formula	symmetry	functional	remark	result
ScPdKCl₆	No. 149	r²SCAN+rVV10 shifted to the HSE06 gap	-	calculated onset above band gap 0.12 eV; onset of direct absorption at 10 per μm 3.56 eV; direct absorption at 589 nm 0.00 per μm; efficiency of an ideal solar cell 0.5 μm thick by direct absorption 3.2 %
Y(SeH)Se	Pmn21	r²SCAN+rVV10 shifted to the HSE06 gap	-	calculated onset above band gap 0.76 eV; onset of direct absorption at 10 per μm 3.36 eV; direct absorption at 589 nm 0.00 per μm; efficiency of an ideal solar cell 0.5 μm thick by direct absorption 2.6 %
MgBaGeSe₄	No. 11	r²SCAN+rVV10 shifted to the HSE06 gap	-	calculated onset above band gap 0.35 eV; onset of direct absorption at 10 per μm 3.47 eV; direct absorption at 589 nm 0.00 per μm; efficiency of an ideal solar cell 0.5 μm thick by direct absorption 11.6 %
NaIBr4	C2/c	r²SCAN+rVV10 shifted to the HSE06 gap	-	calculated onset above band gap 0.11 eV; onset of direct absorption at 10 per μm 3.35 eV; direct absorption at 589 nm 0.00 per μm; efficiency of an ideal solar cell 0.5 μm thick by direct absorption 6.4 %
AuCsP₂S₇	No. 15	r²SCAN+rVV10 shifted to the HSE06 gap	-	calculated onset above band gap 0.12 eV; onset of direct absorption at 10 per μm 2.76 eV; direct absorption at 589 nm 0.00 per μm; efficiency of an ideal solar cell 0.5 μm thick by direct absorption 11.4 %
Y2W2O7	C2/m	r²SCAN+U shifted to the HSE06 gap	-	calculated onset above band gap 0.21 eV; onset of direct absorption at 10 per μm 4.15 eV; direct absorption at 589 nm 8.5 per μm; efficiency of an ideal solar cell 0.5 μm thick by direct absorption 25.0 %
Pu₃PaTl₃Se₈	No. 166	r²SCAN+rVV10 shifted to the HSE06 gap	-	calculated onset above band gap 0.00 eV; onset of direct absorption at 10 per μm 2.04 eV; direct absorption at 589 nm 15 per μm; efficiency of an ideal solar cell 0.5 μm thick by direct absorption 17.4 %
UTlSe₂Cl	No. 11	r²SCAN+rVV10 shifted to the HSE06 gap	-	calculated onset above band gap 0.13 eV; onset of direct absorption at 10 per μm 3.27 eV; direct absorption at 589 nm 0.00 per μm; efficiency of an ideal solar cell 0.5 μm thick by direct absorption 11.7 %
UBa₂Tl₃S₆	No. 12	r²SCAN+rVV10 shifted to the HSE06 gap	-	calculated onset above band gap 0.49 eV; onset of direct absorption at 10 per μm 3.27 eV; direct absorption at 589 nm 0.00 per μm; efficiency of an ideal solar cell 0.5 μm thick by direct absorption 6.9 %
SmAsTe	Pnma	r²SCAN+rVV10 shifted to the HSE06 gap	4f levels left out	calculated onset above band gap 0.07 eV; onset of direct absorption at 10 per μm 1.32 eV; direct absorption at 589 nm 29 per μm; efficiency of an ideal solar cell 0.5 μm thick by direct absorption 13.1 %
RbSb₂	No. 12	r²SCAN+rVV10 shifted to the HSE06 gap	-	calculated onset above band gap 0.71 eV; onset of direct absorption at 10 per μm 1.86 eV; direct absorption at 589 nm 20 per μm; efficiency of an ideal solar cell 0.5 μm thick by direct absorption 15.3 %
Np₂MnNa₂S₆	No. 12	r²SCAN shifted to the HSE06 gap	-	calculated onset above band gap 0.02 eV; onset of direct absorption at 10 per μm 2.16 eV; direct absorption at 589 nm 2.4 per μm; efficiency of an ideal solar cell 0.5 μm thick by direct absorption 20.6 %
MgCeK₂S₄	No. 10	r²SCAN+rVV10 shifted to the HSE06 gap	-	calculated onset above band gap 0.36 eV; onset of direct absorption at 10 per μm 2.82 eV; direct absorption at 589 nm 0.00 per μm; efficiency of an ideal solar cell 0.5 μm thick by direct absorption 8.6 %
W₃FeLi₄O₁₂	No. 3	r²SCAN+U shifted to the HSE06 gap	-	calculated onset above band gap 0.14 eV; onset of direct absorption at 10 per μm 4.34 eV; direct absorption at 589 nm 0.00 per μm; efficiency of an ideal solar cell 0.5 μm thick by direct absorption 13.6 %
HgBa₄I₅	No. 71	r²SCAN+rVV10 shifted to the HSE06 gap	-	calculated onset above band gap 0.20 eV; onset of direct absorption at 10 per μm 1.15 eV; direct absorption at 589 nm 8.5 per μm; efficiency of an ideal solar cell 0.5 μm thick by direct absorption 13.1 %
AuKRbP	No. 11	r²SCAN+rVV10 shifted to the HSE06 gap	-	calculated onset above band gap 0.48 eV; onset of direct absorption at 10 per μm 2.42 eV; direct absorption at 589 nm 1.2 per μm; efficiency of an ideal solar cell 0.5 μm thick by direct absorption 20.7 %
Ag₄Cl₃F	No. 59	r²SCAN shifted to the HSE06 gap	-	calculated onset above band gap 1.18 eV; onset of direct absorption at 10 per μm 4.13 eV; direct absorption at 589 nm 0.00 per μm; efficiency of an ideal solar cell 0.5 μm thick by direct absorption 1.0 %
ZnO	P63mc	r²SCAN shifted to the HSE06 gap	-	calculated onset above band gap 0.01 eV; onset of direct absorption at 10 per μm 3.12 eV; direct absorption at 589 nm 0.00 per μm; efficiency of an ideal solar cell 0.5 μm thick by direct absorption 12.9 %
Tl₃AsSe₄	No. 62	r²SCAN+rVV10 shifted to the HSE06 gap	-	calculated onset above band gap 0.26 eV; onset of direct absorption at 10 per μm 2.16 eV; direct absorption at 589 nm 9.7 per μm; efficiency of an ideal solar cell 0.5 μm thick by direct absorption 25.8 %
AgY₆Si₂S₁₄	No. 1	r²SCAN shifted to the HSE06 gap	-	calculated onset above band gap 0.05 eV; onset of direct absorption at 10 per μm 0.89 eV; direct absorption at 589 nm 12 per μm; efficiency of an ideal solar cell 0.5 μm thick by direct absorption 20.3 %
Rb₂Te₅	No. 12	r²SCAN+rVV10 shifted to the HSE06 gap	-	calculated onset above band gap 0.40 eV; onset of direct absorption at 10 per μm 1.33 eV; efficiency of an ideal solar cell 0.5 μm thick by direct absorption 19.2 %
NiPbTeO₆	No. 163	r²SCAN+U shifted to the HSE06 gap	-	calculated onset above band gap 0.40 eV; onset of direct absorption at 10 per μm 4.17 eV; direct absorption at 589 nm 0.00 per μm; efficiency of an ideal solar cell 0.5 μm thick by direct absorption 6.4 %
CdGeAsP	No. 9	r²SCAN shifted to the HSE06 gap	-	calculated onset above band gap 0.24 eV; onset of direct absorption at 10 per μm 2.16 eV; direct absorption at 589 nm 8.1 per μm; efficiency of an ideal solar cell 0.5 μm thick by direct absorption 26.8 %
Eu(H₂PO₄)₂·H₂O	No. 2	r²SCAN+rVV10 shifted to the HSE06 gap	-	calculated onset above band gap 2.11 eV; onset of direct absorption at 10 per μm 10.35 eV; direct absorption at 589 nm 0.00 per μm; efficiency of an ideal solar cell 0.5 μm thick by direct absorption 1.6 %
NbLiI₆	No. 12	r²SCAN shifted to the HSE06 gap + SOC	-	calculated onset above band gap 0.12 eV; onset of direct absorption at 10 per μm 1.21 eV; direct absorption at 589 nm 34 per μm; efficiency of an ideal solar cell 0.5 μm thick by direct absorption 22.3 %
Ir₂SrP₂	No. 154	r²SCAN shifted to the HSE06 gap	-	calculated onset above band gap 0.00 eV; onset of direct absorption at 10 per μm 0.78 eV; direct absorption at 589 nm 57 per μm; efficiency of an ideal solar cell 0.5 μm thick by direct absorption 19.7 %
CrMgBiO₅	No. 14	r²SCAN+U shifted to the HSE06 gap	-	calculated onset above band gap 0.01 eV; onset of direct absorption at 10 per μm 1.97 eV; direct absorption at 589 nm 16 per μm; efficiency of an ideal solar cell 0.5 μm thick by direct absorption 18.7 %
MoZrO₄	No. 12	r²SCAN+U shifted to the HSE06 gap	-	calculated onset above band gap 0.02 eV; onset of direct absorption at 10 per μm 3.69 eV; direct absorption at 589 nm 4.9 per μm; efficiency of an ideal solar cell 0.5 μm thick by direct absorption 24.4 %
MnLaBa₂Se₅	No. 36	r²SCAN+rVV10 shifted to the HSE06 gap	-	calculated onset above band gap 0.05 eV; onset of direct absorption at 10 per μm 0.84 eV; direct absorption at 589 nm 8.8 per μm; efficiency of an ideal solar cell 0.5 μm thick by direct absorption 22.8 %
AgNa₂Sb	No. 63	r²SCAN+rVV10 shifted to the HSE06 gap	-	calculated onset above band gap 0.36 eV; onset of direct absorption at 10 per μm 1.63 eV; direct absorption at 589 nm 28 per μm; efficiency of an ideal solar cell 0.5 μm thick by direct absorption 25.2 %
MnCaKCl₆	No. 15	r²SCAN+U+rVV10 shifted to the HSE06 gap	-	calculated onset above band gap 0.08 eV; onset of direct absorption at 10 per μm 3.29 eV; direct absorption at 589 nm 0.00 per μm; efficiency of an ideal solar cell 0.5 μm thick by direct absorption 12.8 %
RbAgTiBr6	P312	r²SCAN+rVV10 shifted to the HSE06 gap	-	calculated onset above band gap 0.04 eV; onset of direct absorption at 10 per μm 2.18 eV; direct absorption at 589 nm 3.5 per μm; efficiency of an ideal solar cell 0.5 μm thick by direct absorption 15.5 %